amorphous HfO2 with 6.7 OH per nm², HfCl4 adsorbed on a full inhibitor layer of pivalic acid (bound by tBuCOOH + OH* → C5H9O2* + H2O; 3.3 per nm²), less one molecule per cell,, 1.19 nm² cell by optB88-vdW//r2SCAN+rVV10 (remark: not checked against measurements; includes a rearrangement of the surface; one patch of a glass that a learned potential made) -> molecular adsorption energy (negative if bound) -1.95 eV
dehydrated a-SiO₂ (1.4 free OH nm⁻², strained and exposed Si), bis(ethylcyclopentadienyl)ruthenium adsorbed on a full inhibitor layer of aniline (bound by aniline → C6H6N* + H*; 1.4 per nm²), 1.45 nm² cell by r2SCAN+rVV10 (remark: not checked against measurements; one patch of a glass that a learned potential made; the slab has a lower form) -> molecular adsorption energy (negative if bound) -0.97 eV
bare Ru(0001), tetrakis(dimethylamido)hafnium adsorbed on a full inhibitor layer of butyl(dimethylamino)dimethylsilane (bound by SiMe2(nBu)(NMe2) → SiC8H20N* + ½ H2; 1.9 per nm²), less one molecule per cell,, 1.57 nm² cell by rev-vdW-DF2//r2SCAN+rVV10 (remark: not checked against measurements; the inhibitors move aside, over an unknown barrier) -> molecular adsorption energy (negative if bound) -1.76 eV
NH-covered TiN(111) with one group on every site that the next nitrogen layer would occupy, (cyclopentadienyl)tris(dimethylamido)hafnium adsorbed, 0.93 nm² cell by optB88-vdW//r2SCAN+rVV10 (remark: not checked against measurements) -> molecular adsorption energy (negative if bound) -1.11 eV
W(110), with half a layer of O in threefold hollows (2×1), bis(ethylcyclopentadienyl)ruthenium adsorbed on a full inhibitor layer of aniline (bound by aniline → C6H6N* + ½ H2; 3.5 per nm²), 1.70 nm² cell by optB88-vdW//r2SCAN+rVV10 (remark: not checked against measurements) -> molecular adsorption energy (negative if bound) -0.66 eV
amorphous Si₃N₄ surface with 4.3 NH₂ nm⁻² and 4.3 NH nm⁻², bis(cyclopentadienyl)dihydridomolybdenum adsorbed on a full inhibitor layer of acetic acid (bound by AcOH + NH2* → C2H3O2* + NH3; 4.3 per nm²), 1.16 nm² cell by optB88-vdW//r2SCAN+rVV10 (remark: not checked against measurements; one patch of a glass that a learned potential made; the slab has a lower form) -> molecular adsorption energy (negative if bound) -1.03 eV
bare (111) face of copper, (tert-butylimido)tris(dimethylamido)tantalum adsorbed on a full inhibitor layer of aniline (bound by aniline → C6H6N* + ½ H2; 5.4 per nm²), 1.48 nm² cell by r2SCAN+rVV10 (remark: not checked against measurements) -> molecular adsorption energy (negative if bound) -0.69 eV